Formula & Space group & Case & Method & Remark & Result \\
\hline
Ti5Tl3 & Cmmm & - & PET-OMat-S (machine-learned potential) & - & ΔE$_f$ 0.09 eV per atom \\
In2GaP2As & I-4m2 & (100) surface, 6.1 Å film & HSEsol & doubtful: it includes the strain energy of another functional's geometry & surface formation energy 0.78 J m⁻² \\
CoLa$_2$Ge$_2$ & C2/m, no. 12 & substitutional yttrium on the lanthanum site (11-fold site), 1 of 12 replaced & DFT (r2SCAN) & - & density of states within about 0.4 eV of the Fermi energy 0.736 states/eV per atom \\
AuNaS & P6$_3$/mmc, no. 194 & neutral sulfur vacancy, 24-atom supercell & DFT (PBEsol) & doubtful & net μ$_{spin}$ per cell 0.005 μB \\
InGaSSe & Pmn21 & (100) surface, 7.8 Å film & HISS & - & calculated direct gap E$_g$,dir 1.935 eV \\
Al$_3$PtTaTi(010) & Amm2, no. 38 & thickness t = 11.6 Å & hybrid DFT (HSE06) & doubtful: it includes the strain energy of another functional's geometry & surface formation energy 2.03 J m⁻² \\
RuCaO$_4$ & I4$_1$/amd, no. 141 & substitutional sodium on the calcium site, 1 of 6 replaced & r2SCAN+rVV10 & - & ΔE$_{sub}$ 4.06 eV \\
Ga8Te3Se5 & Cm & neutral Cu interstitial, 32-atom cell, from the pure elements & r2SCAN+D3(BJ) & - & formation energy 1.94 eV \\
Sn$_3$Ba$_2$S$_8$ & C2/m, no. 12 & substitutional selenium on the sulfur site (site 2 of 3), 1 of 16 replaced & PBEsol+D3 & - & calculated largest spacing between adjacent energy levels near the Fermi level 0.819 eV; calculated ε(lowest unoccupied) − ε(highest occupied) 0.819 eV \\
AlTi$_2$C MAX phase & P6$_3$/mmc, no. 194 & substitutional scandium on the titanium site, 1 of 16 replaced & DFT (PBEsol) & - & density of states within about 0.4 eV of the Fermi energy 0.427 states/eV per atom \\
ZnNiIrTa & I$\bar{4}$m2, no. 119 & substitutional copper on the iridium site, 1 of 8 replaced & r2SCAN+rVV10 & doubtful: it includes the strain energy of another functional's geometry & ΔE$_{sub}$ 1.84 eV \\
Al$_2$Au$_3$(0001) & R$\bar{3}$m, no. 166 & thickness t = 10.3 Å & HISS & - & workfunction 4.39 eV \\
In$_6$Au$_7$Sb$_2$ & P$\bar{3}$m1, no. 164 & - & DFT (r2SCAN) & - & a-axis length 4.581 angstrom; lattice parameter c 19.19 angstrom; density ρ 11.01 g/cc; mean nearest-neighbour (NN) spacing 2.805 angstrom; minimum interatomic distance 2.750 angstrom \\
SnPb$_2$S$_2$Te(11$\bar{2}$0) & P$\bar{3}$m1, no. 164 & thickness t = 8.5 Å & DFT (PBEsol) & - & calculated E$_{gap}$ 0.87 eV \\
Sn$_6$MgBa$_2$ & P$\bar{3}$m1, no. 164 & - & vdW-DF & doubtful: it includes the strain energy of another functional's geometry & ΔE$_f$ -0.42 eV per atom \\
Hf$_5$Te$_4$ & I4/m, no. 87 & - & PET-MAD-S 1.6 (machine-learned potential) & - & average volume per atom 24.2 Å³ per atom \\
Zr4Au4Al3Ga & P-43m & - & MACE-MPA-0 (machine-learned potential) & - & isotropic aggregate V$_S$ 2.250 km s⁻¹; elastic-constant Debye temperature T$_D$ 271.1 K \\
MgCa$_3$F$_8$ & Immm, no. 71 & - & DFT (PBEsol) & - & average volume per atom 14.4 Å³ per atom \\
Na$_2$CsSbSe$_4$ & I$\bar{4}$2m, no. 121 & substitutional arsenic on the selenium site, 1 of 16 replaced & SCAN & - & net μ$_{spin}$ per cell 1 μB; largest atomic spin magnetic moment 0.364 μB \\
AuGaS2 & R-3m & (11-20) surface, 3.6 Å film & r2SCAN+D3(BJ) & - & calculated direct gap E$_g$,dir 2.819 eV \\
NaPd3Ge2 & Imma & Cd substituting for Pd (site 2 of 2), 1 in 18 & DFT (r2SCAN) & - & density of states within about 0.4 eV of the Fermi energy 0.245 states/eV per atom \\
CuNiCo$_4$ & R3, no. 146 & neutral carbon interstitial, 24-atom supercell & hybrid DFT (HSE06) & doubtful: the cells may be in different spin or electronic states, so their differences needn't come from the stated change & density of states within about 0.4 eV of the Fermi energy 0.235 states/eV per atom; spin polarisation near the Fermi level -17.31 %; net μ$_{spin}$ per cell 34.03 μB; largest atomic spin magnetic moment 2.156 μB \\
CrP$_2$ & C2/m, no. 12 & - & PBEsol+DMFT & - & max. long-lived d moment (PM state) 0.100 μB; max. d-shell μ$_{inst}$ 1.835 μB; quasiparticle mass renormalization 1.157 \\
Cu$_5$Sc & F$\bar{4}$3m, no. 216 & substitutional tantalum on the scandium site, 1 of 4 replaced & AM05 & - & density of states within about 0.4 eV of the Fermi energy 0.500 states/eV per atom \\